DFT results

compound; symmetry; system; theory; work of adhesion to Pt(111) by a learned potential, on a structure that it relaxed and DFT didn't [J/m²]; wetting ratio with Pt(111) by a learned potential, on a structure that it relaxed and DFT didn't; energy of the interface with Pt(111) by a learned potential, on a structure that it relaxed and DFT didn't [J/m²]
Zn2SnO4; P4122; partner: Pt(111); a learned potential, on a structure that it relaxed and DFT didn't; 1.11; 0.25; 2.45